Simulation summary

| Crystal | Space group | System | Method | Remark | Conduction band minimum below the vacuum level [eV] |
|---|---|---|---|---|---|
| orthorhombic ordered Cs0.5K0.5C(010) | Pnma | d_slab = 8.8 Å | SG4 | - | 0.75 |
| monoclinic ordered In0.5GaAl0.5O3(001) | C2/c | d_slab = 5.2 Å | HSE | - | 4.63 |
| CaAl2Si2-type Mg2BaAs2(11-20) | - | d_slab = 13.4 Å | TASK | - | 1.61 |
| triclinic CuS2C2O6F6 | P-1 | 2D form, 2-layer stack | r2SCAN+D3(BJ) | - | 5.92 |
| orthorhombic HgCd2Te3(010) | Imm2 | d_slab = 13.8 Å | r2SCAN+D3(BJ)-ATM | - | 4.10 |
| monoclinic ordered CdS0.75Te0.25(010) | Cm | d_slab = 4.2 Å | r2SCAN+rVV10 | - | 3.50 |
| In4Se3S | - | Sb substituting for Se (site 3 of 3) in a sheet, 1 in 12 | HSE | doubtful | 5.45 |
| monoclinic RuNiLa2O6(010) | P21/c | d_slab = 8.5 Å | r2SCAN+rVV10 | - | 4.03 |
| monoclinic Pt3Zr2Se10 | C2/m | 2D form, 1 ML | r2SCAN+rVV10 | - | 4.64 |
| cubic RuCa2H6(111) | Fm-3m | d_slab = 4.1 Å | HSE12s | - | 0.83 |
| monoclinic HgTeSe2 | C2/m | 2D form, 2-layer stack | MVS | - | 3.91 |
| hexagonal ordered Si0.5Ge0.5(0001) | P-6m2 | film thickness: 6.4 Å, termination: H | HSE06@PBE | - | 3.24 |